{"compound": "Co", "system": "(111) film, about 8 Å thick, with Pd for the outermost Co", "method": "AM05", "mean density of states in a window of roughly ±0.2 eV centred on E_F [states/eV per atom]": 0.869, "spin polarization around the Fermi energy [%]": -50.86, "largest on-site spin moment [Bohr magnetons]": 1.722}
{"compound": "tetragonal Fe1 Mn1 Ni1", "space_group": "No. 107", "method": "MEAM (force field)", "softest optical mode frequency at q = 0 (negative if unstable) [cm-1]": 133.3}
{"compound": "TiO2(B)", "system": "(110) facet, 10.6 Å slab", "method": "MACE-MPA-0 (machine-learned potential)", "surface formation energy [J m⁻²]": 0.56, "expt.": "TiO2 (rutile, P42/mnm): mean surface energy = 2.2 J/m² (anhydrous surface)"}
{"compound": "orthorhombic Ba1 Ga1 La1 O4", "space_group": "No. 19", "system": "Ge substituting for Ga, sublattice concentration 1/4", "method": "DFT (PBE)", "cell length a [Å]": 5.970, "b-axis lattice constant [Å]": 7.295, "length of lattice vector c [Å]": 10.12, "average distance from the impurity site to the 4 nearest atoms [Å]": 1.917, "per-atom volume change ΔV/V_0 [%]": -0.351}
{"compound": "Si7P", "space_group": "R-3m", "system": "far pair", "method": "DFT (PBEsol)", "defect pairing energy (negative when pairing is favourable) [eV]": 0.044}
{"compound": "tetragonal C1 Ge2 O2", "space_group": "No. 119", "system": "N substituting for O, biaxially strained by -0.5% in the ordered crystal's own (001) plane, 1 out of 10", "method": "DFT-LDA", "total spin moment m_s of the cell [Bohr magnetons]": 1, "largest on-site spin moment [Bohr magnetons]": 0.867}
{"compound": "triclinic Al5 Cu2", "space_group": "No. 2", "system": "Si substituting for Al (next to 8 Al and 4 Cu), sublattice concentration 1/25", "method": "DFT-LDA", "cell length a [Å]": 2.715, "b-axis lattice constant [Å]": 6.044, "length of lattice vector c [Å]": 6.515, "average distance from the impurity site to the 12 nearest atoms [Å]": 2.690, "per-atom volume change ΔV/V_0 [%]": -0.441}
{"compound": "orthorhombic F1 K2 O3 P1", "space_group": "No. 62", "system": "neutral K-site vacancy (7-fold site), calculated in a cell of 28 atoms", "method": "DFT (PBEsol)", "calculated max. energy gap near E_F [eV]": 4.826, "calculated energy gap between occupied and unoccupied states [eV]": 0.000}
{"compound": "monoclinic Mo1 Se2 Te2 Zr1", "space_group": "No. 8", "system": "ultrathin sheet, thickness 1 layer", "method": "rev-vdW-DF2", "electron work function [eV]": 4.99}
{"compound": "CsCl-type LiAg", "space_group": "Pm-3m", "system": "(110) surface, 6.7 Å film", "method": "DFT-LDA", "electron work function [eV]": 3.90}
{"compound": "NbMo", "space_group": "Cmmm", "method": "DFT (PBE)", "mean density of states in a window of roughly ±0.2 eV centred on E_F [states/eV per atom]": 0.603, "mean Fermi speed [10⁵ m/s]": 7.932}
{"compound": "(0001) ilmenite NiTiO3 surface", "space_group": "No. 148", "system": "18.4 Å slab", "method": "PBEsol+U", "remark": "doubtful: it includes the strain energy of another functional's geometry", "surface formation energy [J m⁻²]": 2.08}